Calculated properties

Calculations on Ni3Sn-type LaAl₃ with r2SCAN meta-GGA yield a 450 nm reflectance of 61 %, a 550 nm reflectance of 63 %, a 633 nm reflectance of 62 % and a 650 nm reflectance of 62 %.
With r2SCAN meta-GGA, we obtain for Ti3VGa2 (Cmmm) a 450 nm reflectance of 53 %, a 550 nm reflectance of 51 %, a 633 nm reflectance of 54 % and a 650 nm reflectance of 54 %.
With r2SCAN meta-GGA, we obtain for Hf8Pd3In (P4/mmm) a 450 nm reflectance of 53 %, a 550 nm reflectance of 54 %, a 633 nm reflectance of 59 % and a 650 nm reflectance of 59 %.
With r2SCAN meta-GGA, we obtain for Mg2ZrPd9 (P4/mmm) a 450 nm reflectance of 63 %, a 550 nm reflectance of 66 %, a 633 nm reflectance of 57 % and a 650 nm reflectance of 55 %.
Calculations on Ni4Zn (I4/m) with r2SCAN meta-GGA yield a 450 nm reflectance of 62 %, a 550 nm reflectance of 67 %, a 633 nm reflectance of 67 % and a 650 nm reflectance of 68 %.
Calculations on CaAu₈Zn₂ (C2/m, #12) with r2SCAN meta-GGA yield a 450 nm reflectance of 65 %, a 550 nm reflectance of 71 %, a 633 nm reflectance of 73 % and a 650 nm reflectance of 73 %.
With r2SCAN meta-GGA, we obtain for Y₄Ni₂SnGe₄ (C2/m, #12) a 450 nm reflectance of 45 %, a 550 nm reflectance of 51 %, a 633 nm reflectance of 52 % and a 650 nm reflectance of 52 %.
Calculations on La2Ir3AuGa4 (P-4m2) with r2SCAN meta-GGA yield a 450 nm reflectance of 53 %, a 550 nm reflectance of 51 %, a 633 nm reflectance of 53 % and a 650 nm reflectance of 54 %.
Calculations on Ta₄AuC₂S (P6̄m2, #187) with r2SCAN meta-GGA yield a 450 nm reflectance of 49 %, a 550 nm reflectance of 55 %, a 633 nm reflectance of 59 % and a 650 nm reflectance of 61 %.
With r2SCAN meta-GGA, we obtain for Ba2CuZn3Ge4 (P-4m2) a 450 nm reflectance of 52 %, a 550 nm reflectance of 46 %, a 633 nm reflectance of 45 % and a 650 nm reflectance of 44 %.
Calculations on RbBi₂F₈ (C2/m, #12) with r2SCAN meta-GGA yield a 450 nm reflectance of 6 %, a 550 nm reflectance of 6 %, a 633 nm reflectance of 6 % and a 650 nm reflectance of 5 %.
Calculations on ScAu₂Zn₄ (P4₂/mnm, #136) with r2SCAN meta-GGA yield a 450 nm reflectance of 60 %, a 550 nm reflectance of 58 %, a 633 nm reflectance of 60 % and a 650 nm reflectance of 61 %.
With r2SCAN meta-GGA, we obtain for YTc₂ (P6₃/mmc, #194) a 450 nm reflectance of 61 %, a 550 nm reflectance of 63 %, a 633 nm reflectance of 65 % and a 650 nm reflectance of 65 %.
With r2SCAN meta-GGA, we obtain for La₂RuRh₃Ge₄ (P4̄m2, #115) a 450 nm reflectance of 44 %, a 550 nm reflectance of 45 %, a 633 nm reflectance of 45 % and a 650 nm reflectance of 45 %.
With r2SCAN meta-GGA, we obtain for Gd₃Zn₁₁ (Immm, #71) a 450 nm reflectance of 56 %, a 550 nm reflectance of 59 %, a 633 nm reflectance of 60 % and a 650 nm reflectance of 60 %.
With r2SCAN meta-GGA, we obtain for Nb₅VIr₂ (P4̄m2, #115) a 450 nm reflectance of 62 %, a 550 nm reflectance of 66 %, a 633 nm reflectance of 65 % and a 650 nm reflectance of 65 %.
Calculations on CuGa (C2/m, #12) with r2SCAN meta-GGA yield a 450 nm reflectance of 72 %, a 550 nm reflectance of 69 %, a 633 nm reflectance of 66 % and a 650 nm reflectance of 66 %.
With r2SCAN meta-GGA, we obtain for LaRuGeSi₂ (I4mm, #107) a 450 nm reflectance of 49 %, a 550 nm reflectance of 52 %, a 633 nm reflectance of 56 % and a 650 nm reflectance of 55 %.
With r2SCAN meta-GGA, we obtain for Mg₂CuGa₃ (Pmm2, #25) a 450 nm reflectance of 72 %, a 550 nm reflectance of 75 %, a 633 nm reflectance of 75 % and a 650 nm reflectance of 74 %.
Calculations on Nb2PdSe6 (C2/m) with r2SCAN+rVV10 yield a 450 nm reflectance of 39 %, a 550 nm reflectance of 38 %, a 633 nm reflectance of 39 % and a 650 nm reflectance of 39 %.
Calculations on Pr3Pt2 (R-3) with r2SCAN meta-GGA yield a 450 nm reflectance of 44 %, a 550 nm reflectance of 55 %, a 633 nm reflectance of 61 % and a 650 nm reflectance of 61 %.
Calculations on Ca2Mn2Si2C (I4/mmm) with r2SCAN+rVV10 yield a 450 nm reflectance of 45 %, a 550 nm reflectance of 47 %, a 633 nm reflectance of 46 % and a 650 nm reflectance of 46 %.
With r2SCAN meta-GGA, we obtain for SrPdAl₃ (Cmcm, #63) a 450 nm reflectance of 50 %, a 550 nm reflectance of 57 %, a 633 nm reflectance of 62 % and a 650 nm reflectance of 62 %.
Calculations on Ba₅In₄ (C2/m, #12) with r2SCAN meta-GGA yield a 450 nm reflectance of 47 %, a 550 nm reflectance of 48 %, a 633 nm reflectance of 50 % and a 650 nm reflectance of 50 %.
With r2SCAN meta-GGA, we obtain for Hf2TiAuN (P4/mmm) a 450 nm reflectance of 51 %, a 550 nm reflectance of 50 %, a 633 nm reflectance of 52 % and a 650 nm reflectance of 53 %.
With r2SCAN meta-GGA, we obtain for Ba2Pd4AgGe3 (P-4m2) a 450 nm reflectance of 36 %, a 550 nm reflectance of 51 %, a 633 nm reflectance of 60 % and a 650 nm reflectance of 60 %.
With r2SCAN meta-GGA, we obtain for Co2ZnGa (P4/mmm) a 450 nm reflectance of 48 %, a 550 nm reflectance of 52 %, a 633 nm reflectance of 54 % and a 650 nm reflectance of 54 %.
With r2SCAN meta-GGA, we obtain for YScNi2 (Amm2) a 450 nm reflectance of 53 %, a 550 nm reflectance of 55 %, a 633 nm reflectance of 58 % and a 650 nm reflectance of 59 %.
With r2SCAN meta-GGA, we obtain for Cu₂NiSn (Pmmn, #59) a 450 nm reflectance of 53 %, a 550 nm reflectance of 43 %, a 633 nm reflectance of 51 % and a 650 nm reflectance of 53 %.
Calculations on La2Mg4PdAg (Amm2) with r2SCAN meta-GGA yield a 450 nm reflectance of 64 %, a 550 nm reflectance of 65 %, a 633 nm reflectance of 66 % and a 650 nm reflectance of 66 %.
Calculations on La₅S₇ (C2/m, #12) with r2SCAN+rVV10 yield a 450 nm reflectance of 21 %, a 550 nm reflectance of 19 %, a 633 nm reflectance of 17 % and a 650 nm reflectance of 16 %.
Calculations on Sc₈Se₃S₄ (C2/m, #12) with r2SCAN meta-GGA yield a 450 nm reflectance of 33 %, a 550 nm reflectance of 56 %, a 633 nm reflectance of 60 % and a 650 nm reflectance of 61 %.